{"formula": "MgZnH3F", "sg": "Amm2", "xc": "GGA-PBEsol", "average electron effective mass [m_e]": 0.37}
{"formula": "TaNb2VO10", "sg": "Pm", "xc": "LDA", "average electron effective mass [m_e]": 1.10}
{"formula": "monoclinic HfZrPb2O6", "sg": "#8", "case": "at the lattice parameters of Pb2ZrTiO6", "xc": "GGA-PBE", "average electron effective mass [m_e]": 0.34}
{"formula": "orthorhombic HgCd3S2Se2", "sg": "#25", "case": "biaxially strained by +0.75% in the (100) plane", "xc": "GGA-PBEsol", "remark": "doubtful: the gap is so narrow that the bands may be inverted", "average electron effective mass [m_e]": 0.04}
{"formula": "Ba3HfTi2O9", "sg": "Pmm2", "xc": "GGA-PBE", "average electron effective mass [m_e]": 0.82}
{"formula": "monoclinic LiPSe2", "sg": "#9", "case": "at the lattice parameters of LiAsSe2", "xc": "GGA-PBE", "remark": "doubtful", "average electron effective mass [m_e]": 0.39}
{"formula": "orthorhombic ZrHfGe2O8", "sg": "#25", "xc": "PBE+D3(BJ)", "average electron effective mass [m_e]": 0.27}
{"formula": "In2GaAlO6", "sg": "P-6m2", "xc": "rSCAN", "average electron effective mass [m_e]": 0.26}
{"formula": "trigonal MoWS2Se2", "sg": "#156", "case": "uniaxial [11-20] strain of +1%", "xc": "GFN1-xTB (tight binding)", "average electron effective mass [m_e]": 0.94}
{"formula": "trigonal Mo2SSe3", "sg": "#164", "xc": "PBE+D3(BJ)", "average electron effective mass [m_e]": 0.59}
{"formula": "HfZrO4", "sg": "I41/a", "xc": "rVV10", "average electron effective mass [m_e]": 0.87}
{"formula": "tetragonal ZrSrN2", "sg": "#129", "case": "at 20 GPa", "xc": "revTPSS", "average electron effective mass [m_e]": 0.26}
{"formula": "monoclinic Zn2Ge2AsP3", "sg": "#5", "case": "at 6 GPa", "xc": "GGA-PBEsol", "average electron effective mass [m_e]": 0.35}
{"formula": "tetragonal Na6O2BrI", "sg": "#123", "case": "biaxially strained by +0.5% in the (100) plane", "xc": "PBE+D4", "average electron effective mass [m_e]": 0.29}
{"formula": "tetragonal aluminum vanadate", "sg": "#119", "case": "+1% equibiaxial strain in (100), other strain components zero", "xc": "GGA-PBE", "remark": "doubtful", "average electron effective mass [m_e]": 0.45}
{"formula": "orthorhombic germanium difluoride", "sg": "#62", "case": "uniaxial [010] strain of -1.5%", "xc": "rev-vdW-DF2", "average electron effective mass [m_e]": 0.98}
{"formula": "trigonal AlGa2As3", "sg": "#156", "xc": "PBE+D3(BJ)", "average electron effective mass [m_e]": 0.05}
{"formula": "triclinic SnGeSeS3", "sg": "#1", "xc": "GGA-PBE", "average electron effective mass [m_e]": 0.38}
{"formula": "rhombohedral CdK4P2", "sg": "#166", "case": "uniaxial [11-20] strain of -0.8%", "xc": "r²SCAN", "average electron effective mass [m_e]": 0.29}
{"formula": "2H-copper gallium oxide", "case": "+3% equibiaxial strain in (0001), other strain components zero", "xc": "RPBE", "average electron effective mass [m_e]": 0.45}
{"formula": "monoclinic LuYLa4O9", "sg": "#8", "case": "+1% equibiaxial strain in (100), other strain components zero", "xc": "GGA-PBEsol", "average electron effective mass [m_e]": 1.31}
{"formula": "SnGeSe2", "sg": "Pmn21", "case": "+0.8% biaxial strain in the (010) plane", "xc": "SCAN", "average electron effective mass [m_e]": 0.29}
{"formula": "Zn2SeTe", "sg": "P3m1", "xc": "LDA", "average electron effective mass [m_e]": 0.08}
{"formula": "rhombohedral InSbSe3", "sg": "#160", "case": "biaxially strained by -0.75% in the (0001) plane", "xc": "LDA", "remark": "doubtful: the gap is so narrow that the bands may be inverted", "average electron effective mass [m_e]": 0.21}